DFT results

[r2SCAN + Boltzmann transport with a constant relaxation time] Rh2Sb in #62, r2SCAN structure, axes b < a < c (remark: this method missed its lab check on Hall coefficients for a constant mean free path): ordinary Hall coefficient for B ∥ a and ω_cτ ≪ 1 at 295 K (R_H < 0 for electrons) = 0.756 ×10⁻¹⁰ m³/C, ordinary low-field Hall coefficient R_H for B ∥ b at 295 K (negative for electrons) = 7.31 ×10⁻¹⁰ m³/C, initial slope dρ_H/dB of the ordinary Hall resistivity at 295 K for B ∥ c (negative if electron-like) = 3.57 ×10⁻¹⁰ m³/C, low-field ordinary Hall constant at 295 K, averaged over field directions (positive if hole-like) = 3.88 ×10⁻¹⁰ m³/C
[PBEsol] hydrogen at the coincidence-lattice interface of molybdenum (110) with the tantalum-terminated (0001) face of WC-type TaN, one solute atom per 1.05 nm², matched at 15:14 surface cells, rotated by 0.4°, TaN strained by 1.4% and -0.7% (remark: the same calculation in r2SCAN missed its lab check; an idealized interface, with no sites tried inside the TaN): change in ideal work of separation per segregant atom, Rice-Wang thermodynamic model, segregant on the TaN fracture surface (negative if embrittling) = -1.12 eV
[ωB97M-V//ωB97X-D3(BJ)] the gas-phase dissociative ionization e⁻ + BHMeCl → BHCl⁺ + CH3 + 2 e⁻ (remark: not checked against measurements): E_th (thermochemical, 0 K) = 12.02 eV
[RPBE] O dangling bond (backed by one Si) near the interface of SiO2 on Si0.75Ge0.25(001) strained to Si, 5.3 Å into the amorphous SiO2 from interface 1, total charge 0, reaction: O-H → bare O + H on a nearby anion (remark: one path at one site in one model; not checked against measurements): activation barrier in the forward direction = 2.69 eV, energy of the transition state relative to the final state = 0.38 eV, energy change of the reaction (products minus reactants) = 2.31 eV
[r2SCAN+rVV10] ZnO (wurtzite), Si content 4.17% of cation sites, compensating cation vacancies 4.17% of cation sites, stress-free, one quasi-random Zn44Si2O48 cell (remark: not checked against measurements): k_t^2 = 8.4 %
[r2SCAN+rVV10] Ru(acac)3 adsorbed on 4H-SiC(0001), with one OH on each top Si atom, coverage 0.56 per nm², intact (remark: an idealized termination): sum of the net atomic Bader charges over the adsorbate = 0.01 e, vacuum level shift ΔE_vac due to adsorption = -0.29 eV, modulus of the adsorbate's Hirshfeld-projected spin magnetic moment = 1.02 Bohr magnetons
[r2SCAN with HSE06 band edges] HfZrO4 in P21, Si on O's site, an ordered alloy, on the 2a site with 2 Zr + 1 Hf + 1 O neighbours at a mean 2.21 Å (remark: an unsure finite-size correction; the host's gap may be too narrow): trap level E_t − E_v (+6/+2) = 3.44 eV, trap depth E_c − E_t (+6/+2) = 2.27 eV
[transition-state theory with Eckart tunneling on ωB97M-V//ωB97X-D3(BJ)] the gas-phase reaction HfCp2Cl2 + cyclo[NHSiH2NHSiH2] → Hf(NHSiH2NHSiH2(cyclo[CHCHCHCHCH]))CpCl2, second reactant: a molecular model of a silazane ring of two Si; surface modeled: silicon nitride (remark: not checked against measurements; a structure keeps a stray imaginary mode): base-10 logarithm of the high-pressure-limit probability of reaction per collision at 100 °C = -20.6, base-10 logarithm of the high-pressure-limit probability of reaction per collision at 200 °C = -17.7, base-10 logarithm of the high-pressure-limit probability of reaction per collision at 300 °C = -15.8, base-10 logarithm of the high-pressure-limit probability of reaction per collision at 400 °C = -14.4
[transition-state theory on r2SCAN+rVV10] bare Cu(111), MoCl5 adsorbed on a full inhibitor layer of butanethiol (bound by BuSH → C4H9S* + ½ H2; 6.1 per nm²), less one molecule per cell,, 1.48 nm² cell (remark: not checked against measurements; each molecule is taken to wait as the bound ion; it binds more strongly between the inhibitors; the adsorbed precursor is ionized, so this holds only at about one per cell; with estimated vibrations): k_B T² d ln k_des/dT for molecular desorption at 400 °C = 1.62 eV, base-10 logarithm of the Arrhenius A factor for non-dissociative desorption in s⁻¹ at 400 °C = 16.8, lg(k_des/s⁻¹), molecular desorption, T = 250 °C = 1.3, lg(k_des/s⁻¹), molecular desorption, T = 400 °C = 4.8, lg(k_des/s⁻¹), molecular desorption, T = 550 °C = 6.9
[rev-vdW-DF2] CH2CH2CHC adsorbed on Rh(211) (remark: this method missed its lab check): ΔE_f [CH4(g)/H2(g) reference] = 2.91 eV
[r2SCAN ΔSCF] InGaZnO4 in a low-density amorphous state at 5.53 g/cm³, O atom (neighbours Ga at 1.85 Å (which has 4 O), Zn at 2.04 Å (5 O), In at 2.10 Å (6 O); 3.09 Å from the defect) at an O vacancy holding one H (charge -1; as H on metal; the missing O was bonded to 2 In, 1 Ga and 1 Zn; nearest metals Zn at 1.6 Å, In at 2.0 Å, In at 2.7 Å, Ga at 3.3 Å and Zn at 3.4 Å) (remark: not checked against measurements; a learned potential made the glass; metals trap two of the electrons, and in HSE06 such forms are almost never as stable as charge +1; includes a lasting rearrangement of the glass; without the cell's charged background, about 0.2 eV higher per unit of positive charge): core-electron binding energy shift ΔCEBE of O 1s from the O mean in the defect-free film = -1.05 eV
[HSE06] monoclinic HfO2, Hf vacancy defect, charge -3, spin 1/2, about C1 symmetry, nucleus: Hf with 7 O at 2.05 to 2.25 Å, 4.05 Å from the atom with the most spin (remark: this charge is never the stable one): ∫(ρ↑ − ρ↓) dV over the atom's Voronoi cell = 0.006 electrons, p-projected spin magnetization within the atom's PAW sphere = 0.001 electrons, integrated d spin density inside the atomic PAW sphere = 0.004 electrons
[RPBE//rev-vdW-DF2] CH3CH2OH* + N(CH3)2* → HN(CH3)2* + CH3CH2O* on Mo(110): E_a relative to separately adsorbed reactants = 0.44 eV
[r2SCAN+rVV10] CoCl2 bulk phase in R-3m, etch reaction CoCl2(s) + pyridine(g) → CoCl2(py)(g) (py = pyridine): energy change of the overall reaction per etched atom = 0.88 eV
[PBEsol] rutile GeO2 in #136, F on the O site, charge +1: fluorine–germanium distance for the 2 closest germanium neighbors = 2.03 angstrom, k_stretch(F–Ge) for the 2 nearest Ge atoms = 1.3 eV/Å², interatomic distance r(F–Ge) to the 3rd closest Ge atom = 2.08 angstrom, F–Ge stretching force constant for the 3rd nearest Ge atom = -0.5 eV/Å², d(F–O) to the closest O atom = 2.42 angstrom, spring constant for stretching between fluorine and the closest oxygen atom = 5.2 eV/Å²
[PBEsol] Ti in #194, randomly distributed substitutional P on Ti sites, 3.1 per 100 lattice sites: electronic density of states at the Fermi energy, N(E_F) = 1.0 states/(eV atom)
[PBEsol] the 180° domain wall on (11-20) in wurtzite AgI, the armchair inversion boundary, at -3% biaxial strain across the polar axis (remark: not checked against measurements; a lower form on the path isn't counted): σ_DW = -1.1 mJ/m²
[RPBE] the Lu adatom on Lu-terminated CrB-type LuSi(010), ideal cut, lowest-energy termination (remark: not checked against measurements; uses lower magnetic states in which it wasn't relaxed; this ideal face wouldn't be stable in equilibrium): E_f,eff (300 °C, stoichiometric bulk reference) = 2.18 eV
[PBEsol ΔSCF on r2SCAN geometries] TiN(001)/m-HfO2(010)/TiN(001) stack with 7.5 extra O atoms per nm², O atom (bonded to 1 Ti at 1.96 Å and 2 Hf at 2.14 to 2.17 Å; 2.8 Å from the defect's centre; 1.9 Å into the monoclinic HfO2(010) from the electrode's outer plane) at an N vacancy (in the electrode's outer plane) in a stack (remark: atoms' shifts narrowly missed their lab check; one small model of the interface; includes a wider rearrangement of the stack; atoms move off their sites; the shift's zero is unsure by a few tenths of an eV): ΔE_B(O 1s) with respect to the mean E_B 3 to 5.5 Å from the metal in monoclinic HfO2(010) without the defect = -0.06 eV, O 1s binding-energy shift excluding final-state screening, referenced to the average 3 to 5.5 Å from the metal in monoclinic HfO2(010) without the defect = 0.45 eV, final-state (screening) component of the O 1s binding-energy shift with respect to the mean peak position 3–5.5 Å from the metal in monoclinic HfO2(010) without the defect = -0.51 eV
[PBEsol] ZrNiGa in P-62m (remark: not checked against measurements; the lattice has imaginary phonons at 295 K in one or more functionals): spin-summed Fermi surface area = 12.6 Å⁻², ⟨v_F⟩ = 3.77 ×10⁵ m/s, electronic density of states at the Fermi energy, N(E_F) = 0.326 states/(eV atom)
[PBE0-D3(BJ)] gas-phase reaction Ru(Me-amd)2 → Ru(Me-amd) + Me-amd, Me-amd: N,N'-dimethylacetamidinato: Ru-N internuclear distance to the outgoing ligand in the undissociated reactant = 2.051 angstrom, total Wiberg-Mayer bond order to the leaving ligand = 0.99, total Bader charge of the departing ligand in the reactant complex = -0.48 e, D_e to unrelaxed fragments = 484 kJ mol⁻¹
[rev-vdW-DF2] Ru in place of one Si atom 4.2 Å below the Si-terminated TaSi2(10-12) surface: vertical offset of Ru above the highest atoms of the clean substrate = -3.93 angstrom, distance of Ru from the ideal lattice position = 0.22 angstrom, Ru–Si nearest-neighbour distance = 2.47 angstrom, Ru–Ta nearest-neighbour distance = 2.59 angstrom, QTAIM charge of Ru = -0.78 e, max. host atom displacement = 0.23 angstrom
[r2SCAN+rVV10//rev-vdW-DF2] the reaction Al(N(CH3)2)2(CH3O)* → Al(N(CH3)2)2* + CH3O* on Al-terminated Al3Ta(110) (remark: this method puts whole depositions too far uphill): surface reaction energy ΔE, each adsorbate in its own cell = 0.65 eV
[ωB97M-V//ωB97X-D3(BJ)] gas-phase dissociation AlMe3(py)⁺ → AlMe3⁺ + pyridine, py: pyridine (remark: not checked against measurements): energy of dissociation at 0 K = 2.41 eV